formula  system  theory  remark  log10 of the forward rate constant in s⁻¹ at 200 °C  log10 of the forward rate constant in s⁻¹ at 300 °C  log10 of the forward rate constant in s⁻¹ at 400 °C
reaction SiH3N(CH3)2* → SiH2N(CH3)2* + H* on Ni-terminated δ-Ni2Si(100) (axes b < a < c) precovered with 1.3 iPr-amd per nm²  1.57 nm² cell, iPr-amd: N,N'-diisopropylacetamidinate  harmonic transition-state theory on optB88-vdW//rev-vdW-DF2  the same calculation in rev-vdW-DF2 missed its lab check on clean surfaces' barriers; the surface itself rearranges; the layer rearranges into a higher form than its reference, and a lower one may exist; may be too fast, as any rise to the separated fragments isn't counted  8.7  9.3  9.7